DFT results

Q: What does LAK on r²SCAN geometries give for an In atom (bonded to 5 O at 2.02 to 2.63 Å) in amorphous-phase InGaZnO4 (pristine, quenched model 7) (remark: such values missed their lab check, which had only other elements; a learned potential made the glass; the sign means little, as η is near 1)?
A: The ¹¹⁵In C_Q is -43 MHz.

Q: What does HSE06 on r²SCAN geometries give for an In atom (bonded to 5 O; to 6 O without the defect; 2.81 Å from the defect) at interstitial H (charge +1; as a hydroxyl; nearest metals In at 2.4 Å, In at 2.8 Å, In at 2.8 Å, In at 2.9 Å and Ga at 3.0 Å) in non-crystalline In–Ga–Zn oxide with [In]:[Ga]:[Zn] = 4:1:1 (remark: such values missed their lab check, which had only other elements; a learned potential made the glass)?
A: The ¹¹⁵In C_Q is 376 MHz.

Q: What does r2SCAN meta-GGA give for an In atom (bonded to 5 O; 2.60 Å from the defect) at interstitial H (charge -1; as a hydroxyl; nearest metals In at 2.4 Å, In at 2.5 Å, In at 2.6 Å, Ga at 2.9 Å and In at 2.9 Å) in amorphous In-Ga oxide (In:Ga = 3:1) (remark: such values missed their lab check, which had only other elements; a learned potential made the glass; it may ionize in a larger cell; metals trap two of the electrons, and in HSE06 such forms are almost never as stable as charge +1)?
A: The ¹¹⁵In C_Q is -184 MHz and the quadrupolar asymmetry parameter ηQ is 0.61.

Q: What does r2SCAN meta-GGA give for an In atom (bonded to 6 O at 2.11 to 2.53 Å) in amorphous-phase In2O3 (pristine, quenched model 4) (remark: such values missed their lab check, which had only other elements; a learned potential made the glass)?
A: The ¹¹⁵In C_Q is 251 MHz and the quadrupolar asymmetry parameter ηQ is 0.09.